DFT results

According to PET-OMat-S (machine-learned potential), TaW2Mo5 [P4/mmm] has a heat of formation of -0.07 eV per atom. At the GGA-PBEsol level, CsRb3Gd4Se8 [R-3m] shows a heat of formation of -1.75 eV per atom. According to PET-OMAD-S (machine-learned potential), trigonal CsCaBiBr$_6$ [#162] has a heat of formation of -1.51 eV per atom. According to GAM, NiVO3 [R-3] (remark: doubtful: it includes the strain energy of another functional's geometry) has a heat of formation of -1.33 eV per atom. At the BEEF-vdW level, orthorhombic Ti$_3$Mo$_5$ [#65] (remark: doubtful: it includes the strain energy of another functional's geometry) shows a heat of formation of -0.06 eV per atom. At the r²SCAN level, MgHg2ZnTe4 [R3m] (remark: doubtful: it includes the strain energy of another functional's geometry) shows a heat of formation of -0.48 eV per atom. According to r²SCAN+D3(BJ), trigonal Zr$_3$TeS$_5$ [#157] has a heat of formation of -1.72 eV per atom. At the rev-vdW-DF2 level, ZrPt4S4Se6 [P3m1] shows a heat of formation of -0.63 eV per atom. At the HSE level, monoclinic In$_3$Na$_2$TiO$_6$ [#12] shows a heat of formation of -1.44 eV per atom. According to SevenNet-l3i5 (machine-learned potential), rhombohedral ordered Zn$_{0.6}$Hg$_{0.4}$Se [#160] has a heat of formation of -0.48 eV per atom. According to SCAN+rVV10, monoclinic Zr$_4$SnTe$_{10}$ [#12] (remark: doubtful: it includes the strain energy of another functional's geometry) has a heat of formation of -0.77 eV per atom. According to r²SCAN+D3(BJ), BeHgSiSe4 [I-4] (remark: doubtful: it includes the strain energy of another functional's geometry) has a heat of formation of -0.54 eV per atom. At the GGA-PBEsol level, tetragonal LiCu$_2$SbS$_4$ [#121] shows a heat of formation of -0.45 eV per atom. According to HSE, Cu2HPSe4 [P1] has a heat of formation of -0.18 eV per atom. According to r²SCAN+SOC, Ti4AuZn3 [P4/mmm] has a heat of formation of -0.27 eV per atom. At the GGA-PBEsol level, rhombohedral ordered Ga$_{0.6}$Al$_{0.4}$P$_{0.8}$As$_{0.2}$ [#160] shows a heat of formation of -0.45 eV per atom.